First-principles data

Task: estimate the ωB97M-V//ωB97X-D3(BJ) result for gas-phase negative ion formation via e⁻ + MoO<sub>2</sub>F → MoO<sub>2</sub> + F⁻ (remark: not checked against measurements).
Answer: thermodynamic energy threshold E<sub>thr</sub> at 0 K 2.52 eV

Q: What does r²SCAN+rVV10 give for the reaction Mo(cht)(CO)3 → Mo(cht)(CO)2* + CO* (Mo(cht)(CO)3 = tricarbonyl(cycloheptatriene)molybdenum) at a full inhibitor layer of aniline (bound by aniline → C6H6N* + ½ H2; 2.6 per nm²), less one molecule per cell, on bare Mo(110) (1.54 nm² cell) (remark: a spectator ligand has slipped on or left its metal; an unconfirmed saddle)?
A: The shorter reacting Mo-C distance at the transition state is 2.09 angstrom, the longer of the two Mo-C distances involved in the reaction at the transition state is 2.61 angstrom and the d(Mo–Mo) of the reacting atoms at the TS is 2.61 angstrom.

Q: What does r²SCAN+rVV10//rev-vdW-DF2 give for the reaction AlH3Br* → AlH2Br* + H* on Al-terminated Al3Ta(110) (remark: the same calculation in rev-vdW-DF2 missed its lab check)?
A: The E<sub>TS</sub> − E<sub>IS</sub>, with the adsorbed reactant as initial state is 0.24 eV.

Q: What does HSE06 on r²SCAN geometries give for a Ga atom (bonded to 4 O at 1.82 to 1.86 Å) in amorphous InGaZnO<sub>4</sub> with a low mass density of 5.53 g cm⁻³ (defect-free, melt-quenched sample 1) (remark: such values missed their lab check; a learned potential made the glass)?
A: The quadrupole interaction constant C_Q of the ⁷¹Ga nucleus is 12.5 MHz.

Q: What does ωB97M-V without VV10//ωB97X-D3(BJ) give for gaseous AlMeCl2 (name: dichloro(methyl)aluminium) (remark: not checked against measurements)?
A: The mean static electronic polarizability volume α′ is 9.62 Å^3.

Q: What does PBEsol ΔSCF on HSE06 geometries give for an O atom (bonded to 2 Si at 1.62 Å with an angle of 149°; 5.3 Å into the amorphous SiO2 from the interface) in a stack of (001) silicon with a nitrided SiO<sub>2</sub> dielectric (remark: atoms' shifts narrowly missed their lab check; one small model of the interface)?
A: The ΔBE(O 1s) vs. the amorphous SiO<sub>2</sub> interior mean is 0.13 eV, the initial-state (IS) term of the O 1s core-level shift (CLS) with the mean line inside the amorphous SiO<sub>2</sub> taken as zero is 0.15 eV and the final-state (relaxation) component of the O 1s chemical shift referenced to the mean peak position inside the amorphous SiO<sub>2</sub> is -0.02 eV.

Q: What does scalar-relativistic ωB97M-V give for the isolated neutral Te–Cs diatomic system (lowest-lying state found, unrestricted orbitals) (remark: unlike r2SCAN's)?
A: The twice the total spin projection (2S_z) at 0.6 Å is 3.

Task: estimate the PBEsol + SOC + Landauer transport result for the interface between NaCl-type ZrN(001) and fcc Ir(111) (stack order bottom → top, 3:5 coincidence-lattice match, strained by at most 1.3%, twist angle 14° between consecutive crystals' close-packed rows) (remark: the same calculation in r2SCAN missed its lab check on sharp joins of pure metals; an idealized interface).
Answer: area-specific resistance 8.24 fΩ m², average electron reflection probability R from the lower ZrN side 89.2 %, mean reflection coefficient for electrons arriving from the top Ir layer 94.0 % and Landauer conductance per unit area 0.1111 ×10¹⁵ S/m²

Task: estimate the ωB97M-V/SMD//B3LYP-D4 with 12 explicit outer waters plus a DLPNO-CCSD(T) correction found without them result for the solution-phase reaction H<sub>2</sub>O<sub>2</sub> + [MoO<sub>2</sub>(O<sub>2</sub>)<sub>2</sub>]²⁻ → H<sub>2</sub>O + [MoO(O<sub>2</sub>)<sub>3</sub>]²⁻ (solvent: water) (ligand, in any protonation state: peroxide) (remark: not checked against measurements, and ωB97M-V/SMD's mean absolute error on binding constants is 1.8 log units).
Answer: log_10 K (25 °C) 3.1

Task: estimate the r²SCAN+rVV10 result for the band of the wag of SiH2 bonded to two Si (one mode per cell) at the reacting site before the step H* + H* → H2(g) (with both atoms from the first of two neighbouring top atoms that aren't dimerised (SiH-H and GeH-H); each site atom also has an outer H) on hydrogen-terminated Si(001) 2×1 surface (slab model with a cell area of 2.4 nm²).
Answer: band position (harmonic approximation) 657 cm-1 and vibrational wavenumber in the harmonic approximation with hydrogen exchanged for deuterium 498 cm-1

Task: estimate the ωB97X-D3(BJ) result for gaseous ReO3(OH)⁺ (doublet, cation of: hydroxotrioxorhenium).
Answer: highest spin population (Hirshfeld) on one monatomic O ligand of the Re center 0.87 and Hirshfeld spin population on the hydroxo ligand -0.02

Q: What does optB88-vdW//r²SCAN+rVV10 give for the reaction Hf(NMe2)4 → C8H23HfN4* + H* (by C-H scission; Hf(NMe2)4 = tetrakis(dimethylamido)hafnium) at a full inhibitor layer of trimethylamine (bound by NMe3 → C3H8N* + ½ H2; 3.4 per nm²), less one molecule per cell, on bare W(110) (1.48 nm² cell) (remark: not checked against measurements)?
A: The E<sub>TS</sub> relative to the separated reactants is 0.22 eV, the barrier height measured from the adsorbed state is 1.22 eV, the change in transition-state energy on inhibition, inhibited minus uninhibited, most favourable site on each surface is 3.14 eV and the adsorbed-product state energy with respect to the isolated reactants is -1.15 eV.

Task: estimate the scalar-relativistic ωB97M-V result for an isolated pair of neutral F and Kr atoms (lowest electronic state found, classical scattering by the repulsive part of the potential, by centre-of-mass energy) (remark: not checked against measurements).
Answer: diffusion cross-section Q⁽¹⁾ at E = 100 eV 2.71 Å², diffusion cross-section Q⁽¹⁾ at E = 300 eV 1.64 Å², diffusion cross-section Q⁽¹⁾ at E = 1000 eV 0.795 Å² and diffusion cross-section Q⁽¹⁾ at E = 3000 eV 0.356 Å²

Task: estimate the rev-vdW-DF2 with HSE06 band edges result for Ga on Y's site in rhombohedral YOF (R-3m) (with the pure elements as reservoirs) (remark: not checked against measurements).
Answer: formation energy with the Fermi level at midgap 5.74 eV and most stable charge state with the Fermi level at midgap 0.00 e

Task: estimate the r²SCAN result for an O atom (bonded to 1 Ga and 2 Zn at 1.86 to 1.91 Å) in amorphous oxide with a metal composition of In:Ga:Zn = 1:3:2 (defect-free, melt-quenched sample 4) (remark: such values missed their lab check; a learned potential made the glass).
Answer: ¹⁷O quadrupole coupling C_Q (eQV_zz/h) 4.42 MHz and EFG asymmetry parameter η 0.25

Q: What does ωB97M-V//ωB97X-D3(BJ) give for I atom loss from gas-phase BBrI⁻ to give BBr⁻ (remark: not checked against measurements)?
A: The ΔE<sub>diss</sub>(0 K) is 3.50 eV.